Within PET-MAD-S 1.6 (machine-learned potential), beta-hafnium molybdate (-1% (001) biaxial strain) is found to have a mean atomic volume of 13 Å3/atom. TaTiSi (Cmcm) was studied in r²SCAN+rVV10, where its density of states within about 0.2 eV of the Fermi energy equals 0.755 states/eV per atom. Within MS2, Sn4CGe3 (P-4m2) (remark: doubtful: it includes the strain energy of another functional's geometry) is found to have an enthalpy of formation of 0.4 eV/atom. Within MACE-MPA-0 (machine-learned potential), AgSc2In (Pmmm) is found to have a mean atomic volume of 21 Å3/atom.